formula, system, method, remark, result
amorphous SiO2 surface bearing 4.1 OH groups per nm², "reaction O-[C3H9Si]* + AlH3(NMe3) → O-AlH2(NMe3)* + [C3H9Si]H (AlH3(NMe3) = trihydrido(trimethylamine)aluminium) at a full inhibitor layer of (dimethylamino)trimethylsilane (bound by SiMe3(NMe2) + H* → SiC3H9* + C2H7N; 2.8 per nm²), A = 1.45 nm², P = 10 Pa", transition-state theory on rev-vdW-DF2//r2SCAN+rVV10, not checked against measurements; one patch of a glass that a learned potential made; the slab has a lower form; with estimated vibrations, log10 of the rate constant from the adsorbed state in s⁻¹ at 250 °C 1.0
W(110) (clean surface), "reaction [C6H6N]* + HfCp2Me2 → Me* + [C6H6N]Hf(C5H5)2Me* (HfCp2Me2 = bis(cyclopentadienyl)dimethylhafnium) at a full inhibitor layer of aniline (bound by aniline → C6H6N* + ½ H2; 2.7 per nm²), slab cell with a surface area of 1.48 nm²", rev-vdW-DF2//r2SCAN+rVV10, not checked against measurements, "final-state energy with products adsorbed, relative to reactants at infinite separation -0.84 eV"
amorphous HfO2 with 6.7 OH per nm², "reaction MoCp2H2 → MoH(C5H5)2* + H* (MoCp2H2 = bis(cyclopentadienyl)dihydridomolybdenum), 1.19 nm² cell, gas at 10 Pa", transition-state theory on ωB97M-V//r2SCAN+rVV10, "r2SCAN+rVV10 missed its lab check on sticking probabilities; from a constrained structure, not a true saddle; one patch of a glass that a learned potential made; the product can fall back, so it assumes a further step that takes 1 s; with estimated vibrations", "common logarithm of the net per-site reaction rate in s⁻¹ at 150 °C, competition from other reactions ignored -19.6; common logarithm of the net per-site reaction rate in s⁻¹ at 250 °C, competition from other reactions ignored -16.1; common logarithm of the net per-site reaction rate in s⁻¹ at 350 °C, competition from other reactions ignored -15.4; common logarithm of the net per-site reaction rate in s⁻¹ at 450 °C, competition from other reactions ignored -15.2"
"Si(100)-(2×1), with one H on each dimer atom, carrying the product of Si-H* + Ru(EtCp)(dmpd) → Si-Ru(EtCp)* + Hdmpd", "H2 adsorbed, A = 1.18 nm², P = 10 Pa", transition-state theory on rev-vdW-DF2//r2SCAN+rVV10, not checked against measurements; the reference surface relaxed to a lower form, "log10(θ) at adsorption-desorption equilibrium for the intact molecule, 250 °C, reactions ignored -4.9"